* Ga5Cu3Y2 in P-4m2, No. 115: r2SCAN lightness (L*) 77, redness (a*) 0.00, b* coordinate in CIELAB colour space 4, metric chroma C*ab 4